short-circuited Mo(110)/Pca2_1-ZrO$_2$(001)/Mo(110) heterostructure, 8 cation planes thick, bcc Mo strained to fit the film, abrupt single-domain model, polarization counted from cubic fluorite, with 1/2 F added for each outermost cation at its top interface, polarized away from the top interface, at the interface that the polarization points toward / r2SCAN+rVV10 (remark: not checked against measurements; the film reconstructed here) / areal density of contacts between oxygen in the film and molybdenum in the electrode: 12.5 per nm² / length of the shortest contact between oxygen in the film and molybdenum in the electrode: 2.09 Å / mean interfacial bond length between film O and electrode Mo: 2.18 Å / areal density of contacts between zirconium in the film and molybdenum in the electrode: 27.5 per nm² / length of the shortest contact between zirconium in the film and molybdenum in the electrode: 2.79 Å / mean interfacial bond length between film Zr and electrode Mo: 3.22 Å